N vacancy near the interface of SiO2 on Si3N4, 3.1 Å into the amorphous Si3N4 from interface 1, at a site bonded to 3 Si by TASK (remark: one site in one model; a metastable level in HSE06; the glass itself may hold the carrier; a nearby site is lower; a lower state of another sort isn't counted; the same calculation in HSE06 missed its lab check) => -1/-2 trap level above the valence band edge of amorphous Si3N4 4.01 eV